- Cu(111) (clean surface), reaction BuPO3H2 → O2P(OH)Bu* + H* (by O-H scission; BuPO3H2 = butylphosphonic acid), in-plane cell area 1.48 nm²: r²SCAN+rVV10 Bader charge of the reacting Cu atom at the transition state 0.02 e, Bader charge of the reacting O atom at the transition state -1.43 e, Bader charge of the reacting H atom at the transition state 0.10 e